Simulation summary

HSE predicts that Ta substituting for Hf neighboring Ba substituting for Hf ($\mathrm{Ta_{Hf}}$–$\mathrm{Ba_{Hf}}$) in monoclinic hafnium oxide (space group #14) (total magnetic moment 1 μB for q = 0 and 0 μB for q = -1, metastable configuration at q = -1) (remark: one charge is never the lowest (negative U); the host also self-traps holes; such barriers missed their lab check, and real ones can be far lower) has a ΔE$_b$ for h⁺ capture (Marcus), initial charge state -1 of 0.00 eV. HISS gives O in an interstitial position neighboring Hf substituting for Si ($\mathrm{O_{i}}$–$\mathrm{Hf_{Si}}$) in beta-silicon nitride (spin state with total moment 0 μB for defect charge 0 and 1 μB for defect charge -1) (remark: a lower electronic state was found; one charge is never the lowest (negative U); the carrier changes its orbital on the way; one vibration describes it poorly; such barriers missed their lab check, and real ones can be far lower) a nonradiative electron capture barrier in the Marcus approximation, charge state 0 before capture of 0.01 eV, a ΔE$_b$ for hole capture, q = -1 (classical, from potential energy curves along the configuration coordinate) of 0.00 eV and a ΔE$_b$ for h⁺ capture (Marcus), initial charge state -1 of 0.00 eV. r²SCAN gives an O vacancy neighboring S substituting for O ($\mathrm{V_{O}}$–$\mathrm{S_{O}}$) in beta-gallium oxide (space group #12) (on O bonded to 3 Ga at 1.91 Å on average and O bonded to 4 Ga at 2.01 Å on average, magnetization 1 μB per cell at charge +3 and 0 μB per cell at charge +2) (remark: one charge is never the lowest (negative U); the same atoms are lower as another defect; the pair isn't bound at some charges; one charge would lose its carrier to a band; the host also self-traps holes; from an extrapolated curve; such barriers missed their lab check, and real ones can be far lower) a ΔE$_b$ for h⁺ capture (Marcus), initial charge state +2 of 0.41 eV. HSE predicts that Rh substituting for Hf ($\mathrm{Rh_{Hf}}$) in HZO (space group #7) (total magnetic moment 1 μB for q = -2 and 0 μB for q = -3, metastable configuration at q = -3) (remark: a lower electronic state was found; one vibration describes it poorly; the host also self-traps holes; such barriers missed their lab check, and real ones can be far lower) has a ΔE$_b$ for h⁺ capture (Marcus), initial charge state -3 of 2.02 eV. DD-r2SCAN gives Mo on Ga's site in zinc-blende GaP (space group F-43m) (net spin 2 μB at charge +1 and 1 μB at charge 0) (remark: such barriers missed their lab check, and real ones can be far lower) a ΔE$_b$ for h⁺ capture (Marcus), initial charge state 0 of 2.40 eV.